Formula; System; Theory; Remark; Direct multiphonon-emission cross section for conduction-band electron capture at 300 K, q = +1 [cm²]
m-hafnium oxide; zirconium substitutional on hafnium adjacent to an oxygen-site vacancy, O site, CN = 3 (Hf), d_avg = 2.08 Å, M = 1 μB (q = +1), 0 μB (q = 0), metastable at q = 0; HISS + one-dimensional multiphonon theory with HSE06 coupling; "other routes probably dominate; such values missed their lab check badly, and real capture can be far faster"; 3e-17